Within PW91, anatase HfO2 (remark: doubtful: it includes the strain energy of another functional's geometry) is found to have an E − E_fluorite of -75.74 meV atom⁻¹.